DFT results

GeSi10C [P3m1], (0001)-plane biaxial strain: -2% by SOGGA => E_strain 10.12 meV/atom, mean in-plane stress (negative in compression) -4.331 GPa
intermetallic Ta5Rh [P4/mmm], (001)-plane biaxial strain: +2%, cell clamped out of plane by r2SCAN+SOC => calculated E_gap 0.00 eV
Y3LuB4 [Cm], +1.6% biaxial strain in the (001) plane by DFT (PBEsol) => average DOS within approximately ±0.2 eV of the Fermi level 0.647 states/eV per atom, E_strain 5.656 meV/atom, mean in-plane stress (negative in compression) 3.100 GPa
YSeCl [F-43m] by DFT (PBEsol) (remark: without LO-TO splitting) => highest-frequency Γ mode without LO–TO splitting 185 cm⁻¹
D03-ordered Fe3Al, (111)-plane biaxial strain: +1.2% by DFT (r2SCAN) => average DOS within approximately ±0.2 eV of the Fermi level 0.875 states/eV per atom, average v_F 3.123 10⁵ m/s, degree of spin polarisation around E_F -62.04 %, highest spin magnetic moment among all atomic sites 2.682 Bohr magnetons, E_strain 2.406 meV/atom, mean in-plane stress (negative in compression) 2.951 GPa; vs observed: unstrained Fe3Al (Fm-3m): ordered moment = 1.46 μB (for Fe, Fe II site, average)
MgCd2SnO4 [R3m] by DFT (r2SCAN) => average volume per atom 15.7 Å³ per atom
palladium niobium sulfide (PdNb2S6) [C2/m] by HISS (remark: doubtful) => calculated direct band gap 0.738 eV
magnesium cadmium zinc oxide (MgCd2ZnO4) [Amm2] by PET-OMat-S (machine-learned potential) => Hill shear modulus 31.37 GPa, VRH-averaged elastic modulus E 85.56 GPa, ν (Hill average) 0.364, polycrystalline longitudinal sound velocity 5.200 km/s, shear sound speed (polycrystalline) 2.407 km/s, θ_D^el 331.0 K
Mg4CdSSe4 [Imm2] by PET-OMAD-S (machine-learned potential) => incompressibility 47 GPa
gallium zinc germanide (GaZn2Ge) [R3m] by DFT-LDA => average volume per atom 17.1 Å³ per atom
NaCu2VSe4 [P-42m] by DFT (PBEsol) (remark: doubtful) => conduction-band effective mass 2.45 m_e
Y2In2Se5S [Cm] by HSE06+D3(BJ) => ΔH_f -1.40 eV/atom